Computed values

PBEsol (partly with r2SCAN force constants) + T-matrix and Boltzmann transport predicts that Ni on In's site in zinc-blende InAs (F-43m) (neutral, 3 unpaired electrons) (remark: the same calculation in r2SCAN missed its lab check; leaves out scattering by the defect's spin or reorientation; the change in the bonds probably reaches beyond the atoms calculated; from a small supercell, whose images affect the defect strongly; the host's gap nearly or wholly closes in this functional; sensitive to a small gap between the defect's levels) has a critical defect density n_c for a 10% loss of lattice thermal conductivity (LTC) at 300 K of 1.6e+19 cm⁻³ and a critical defect density n_c for a 50% loss of lattice thermal conductivity (LTC) at 300 K of 2.5e+20 cm⁻³.
r2SCAN + T-matrix and Boltzmann transport predicts that W on Si's site in zinc-blende GeSi (F-43m) (ordered model, charge -1, 1 unpaired electron, no free-carrier scattering) (remark: this method missed its lab check on dopants that give free carriers; leaves out scattering by the defect's spin or reorientation; the real, disordered material conducts heat much less well; the force constants are rough; sensitive to a small gap between the defect's levels) has a critical defect density n_c for a 10% loss of lattice thermal conductivity (LTC) at 300 K of 8.1e+17 cm⁻³ and a critical defect density n_c for a 50% loss of lattice thermal conductivity (LTC) at 300 K of 1.9e+19 cm⁻³.
PBEsol (partly with r2SCAN force constants) + T-matrix and Boltzmann transport gives a F_i center in B3 AlAs (q = -1, without phonon-carrier scattering) (remark: the same calculation in r2SCAN missed its lab check on dopants that give free carriers; the defect's scattering is probably a little low) a critical defect density n_c for a 10% loss of lattice thermal conductivity (LTC) at 300 K of 6.8e+18 cm⁻³ and a critical defect density n_c for a 50% loss of lattice thermal conductivity (LTC) at 300 K of 9.5e+19 cm⁻³.
PBEsol (partly with r2SCAN force constants) + T-matrix and Boltzmann transport gives Na on C's site in 3C-SiC (F-43m) (charge +2, 1 unpaired electron, Na relaxed off the site, no free-carrier scattering) (remark: the same calculation in r2SCAN missed its lab check on dopants that give free carriers; the defect's scattering is probably a little low; leaves out scattering by the defect's spin or reorientation; from a small supercell, whose images affect the defect strongly; rough, as an atom is too loosely held to be harmonic) a critical defect density n_c for a 10% loss of lattice thermal conductivity (LTC) at 300 K of 2.3e+18 cm⁻³ and a critical defect density n_c for a 50% loss of lattice thermal conductivity (LTC) at 300 K of 3.7e+19 cm⁻³.